Calculated properties

TiMnCo in Cmcm, (111) surface
functional: DFT-r2SCAN
surface energy: 2.40 J/m2

orthorhombic K2HgCd2Te4 (011) in Ibam
functional: DFT-r2SCAN
surface energy: 0.19 J/m2

triclinic Sr5O2(AsO3)(AsO4) in P1, (010)-oriented surface
functional: DFT-r2SCAN
surface energy: 0.66 J/m2

monoclinic CaHf4N6 (001) in P2/m
functional: DFT-r2SCAN
remark: may be polar
surface energy: 2.10 J/m2

monoclinic ordered YGe0.5Si0.5 (21-1) in P2_1/m
functional: DFT-r2SCAN
surface energy: 1.08 J/m2

tetragonal SrCoAl (001) in P4/nmm
functional: DFT-r2SCAN
surface energy: 0.30 J/m2

tetragonal ZnB2O4 (301) in I-4
functional: DFT-r2SCAN
surface energy: 1.30 J/m2

monoclinic BeGe20Si10N40 (10-1) in Pm
functional: DFT-r2SCAN
surface energy: 1.99 J/m2